Within r²SCAN, silicon monotelluride (SiTe) (R3m) is found to have a ρ_calc of 5.11 g cm⁻³, a cohesive energy of 3.20 eV atom⁻¹ and a N(EF) of 0.015 per eV per atom.

Ni9Pt (I4/mmm) was studied in r²SCAN, where its ρ_calc equals 10.38 g cm⁻³, its decomposition energy (negative if stable) equals 178 meV atom⁻¹, its cohesive energy equals 4.59 eV atom⁻¹ and its N(EF) equals 1.39 per eV per atom.

Within optB86b-vdW, HgI2 (P63/mmc) is found to have a ρ_calc of 7.03 g cm⁻³ and a decomposition energy (negative if stable) of 136 meV atom⁻¹. Experimentally, HgI2 (P42/nmc) has a density of 6.27 g/cm³ (given as specific gravity).

Cs4MgBi2 (R-3m) was studied in r²SCAN, where its ρ_calc equals 3.88 g cm⁻³, its decomposition energy (negative if stable) equals 38 meV atom⁻¹ and its cohesive energy equals 1.80 eV atom⁻¹.

MgIr8Al7 (Pm-3m) was studied in r²SCAN, where its ρ_calc equals 13.47 g cm⁻³, its decomposition energy (negative if stable) equals -5 meV atom⁻¹, its cohesive energy equals 6.25 eV atom⁻¹ and its N(EF) equals 0.10 per eV per atom.

ZrNbMoO6(AsO4) (P4_2) was studied in r²SCAN+rVV10, where its ρ_calc equals 4.63 g cm⁻³, its decomposition energy (negative if stable) equals 75 meV atom⁻¹ and its cohesive energy equals 6.01 eV atom⁻¹.

Er5Si3 (P6_3/mcm) was studied in r²SCAN+rVV10, where its ρ_calc equals 8.22 g cm⁻³ and its N(EF) equals 0.47 per eV per atom. Experiment gives it a density of 8.267 g/cm³ (X-ray).

Within r²SCAN, La5Sb3 (P6_3/mcm) is found to have a ρ_calc of 6.63 g cm⁻³, a decomposition energy (negative if stable) of 15 meV atom⁻¹, a cohesive energy of 4.59 eV atom⁻¹ and a N(EF) of 0.80 per eV per atom.

Within r²SCAN, MgAlPS (R3m) is found to have a ρ_calc of 2.21 g cm⁻³, a decomposition energy (negative if stable) of 64 meV atom⁻¹ and a cohesive energy of 4.06 eV atom⁻¹.

Within r²SCAN, Ti3NbN4 (Pm-3m) is found to have a ρ_calc of 6.18 g cm⁻³, a decomposition energy (negative if stable) of 61 meV atom⁻¹, a cohesive energy of 6.68 eV atom⁻¹ and a N(EF) of 0.43 per eV per atom.

arsenic(III) selenide (As2Se3) (Ia-3) was studied in r²SCAN+rVV10, where its ρ_calc equals 4.72 g cm⁻³, its decomposition energy (negative if stable) equals 92 meV atom⁻¹ and its cohesive energy equals 2.89 eV atom⁻¹. When As2Se3 (amorphous) is measured, the density is 4.61 g/cm³ (298 K). When As2Se3 (phase not stated) is measured, the cohesive energy is 2.93 eV per atom (heats of formation).

epsilon-molybdic oxide was studied in r²SCAN+D4, where its ρ_calc equals 4.76 g cm⁻³ and its decomposition energy (negative if stable) equals 26 meV atom⁻¹. Experimentally, MoO3 (Pnma) has a density of 4.69 g/cm³ (298 K).

Within r²SCAN, Tb3O4F (C2/m) is found to have a ρ_calc of 8.50 g cm⁻³ and a decomposition energy (negative if stable) of 36 meV atom⁻¹.

NiRh3O6 (R3) was studied in r²SCAN, where its ρ_calc equals 7.49 g cm⁻³, its decomposition energy (negative if stable) equals 13 meV atom⁻¹, its cohesive energy equals 4.76 eV atom⁻¹ and its N(EF) equals 0.45 per eV per atom.

Within r²SCAN+rVV10, MgTe9 (C2) is found to have a ρ_calc of 5.87 g cm⁻³, a decomposition energy (negative if stable) of 35 meV atom⁻¹ and a cohesive energy of 2.61 eV atom⁻¹.

Na2HgSiO4 (I-42m) was studied in r²SCAN, where its ρ_calc equals 5.09 g cm⁻³ and its cohesive energy equals 4.29 eV atom⁻¹.

ordered Mg0.75Cd0.25Te (P-4m2) was studied in r²SCAN+rVV10, where its ρ_calc equals 4.29 g cm⁻³, its decomposition energy (negative if stable) equals 2 meV atom⁻¹ and its cohesive energy equals 3.00 eV atom⁻¹.

(BF3)(SOF2)(CF4)2 (P1) was studied in r²SCAN+D4, where its ρ_calc equals 2.14 g cm⁻³ and its decomposition energy (negative if stable) equals 13 meV atom⁻¹.

K2LiAsO4 (P2_1/c) was studied in GGA-PBEsol, where its ρ_calc equals 2.97 g cm⁻³.

Within r²SCAN+rVV10, KTlBi2 (P-3m1) is found to have a ρ_calc of 7.30 g cm⁻³, a cohesive energy of 2.27 eV atom⁻¹ and a N(EF) of 0.043 per eV per atom.

Within r²SCAN+U, La3YCr4O16 (P-4m2) is found to have a ρ_calc of 4.62 g cm⁻³ and a decomposition energy (negative if stable) of 20 meV atom⁻¹.

CsRb2Ag2GaSeS3 (P2_1/c) was studied in r²SCAN+rVV10, where its ρ_calc equals 4.07 g cm⁻³, its decomposition energy (negative if stable) equals 46 meV atom⁻¹ and its cohesive energy equals 3.33 eV atom⁻¹.

Within r²SCAN+rVV10, BaHgTe2 (I-42d) is found to have a ρ_calc of 6.72 g cm⁻³, a decomposition energy (negative if stable) of 130 meV atom⁻¹ and a cohesive energy of 3.01 eV atom⁻¹.

Within r²SCAN+U, MgNiP2O7 (P1) is found to have a ρ_calc of 3.64 g cm⁻³ and a decomposition energy (negative if stable) of 21 meV atom⁻¹.

ordered LiIn1.75Al0.25GeSb (R3m) was studied in r²SCAN+rVV10, where its ρ_calc equals 5.28 g cm⁻³ and its decomposition energy (negative if stable) equals 19 meV atom⁻¹.

Within r²SCAN, PaTa2B3O12 (I4_1/amd) is found to have a ρ_calc of 7.87 g cm⁻³, a decomposition energy (negative if stable) of 71 meV atom⁻¹ and a cohesive energy of 7.15 eV atom⁻¹.

Within r²SCAN+rVV10, Ga3N2O2F11 (C2/m) is found to have a ρ_calc of 3.52 g cm⁻³, a decomposition energy (negative if stable) of 8 meV atom⁻¹ and a cohesive energy of 4.02 eV atom⁻¹.

Within r²SCAN+rVV10, Bi6CdTe4 (R-3m) is found to have a ρ_calc of 8.41 g cm⁻³, a decomposition energy (negative if stable) of 22 meV atom⁻¹, a cohesive energy of 2.62 eV atom⁻¹ and a N(EF) of 0.10 per eV per atom.

Within r²SCAN+D3, CaNd2Te8Se2 (P-4m2) is found to have a ρ_calc of 6.32 g cm⁻³, a decomposition energy (negative if stable) of 69 meV atom⁻¹ and a N(EF) of 0.24 per eV per atom.

Within r²SCAN+rVV10, erbium borate (ErBO3) (P-1) is found to have a ρ_calc of 7.69 g cm⁻³ and a decomposition energy (negative if stable) of 41 meV atom⁻¹.

Cd3InSe4 (I-42m) was studied in r²SCAN, where its ρ_calc equals 5.30 g cm⁻³, its decomposition energy (negative if stable) equals 100 meV atom⁻¹, its cohesive energy equals 2.61 eV atom⁻¹ and its N(EF) equals 0.34 per eV per atom.

Within r²SCAN, VReB2 (I4_1md) is found to have a ρ_calc of 11.44 g cm⁻³, a decomposition energy (negative if stable) of 30 meV atom⁻¹, a cohesive energy of 6.78 eV atom⁻¹ and a N(EF) of 0.37 per eV per atom.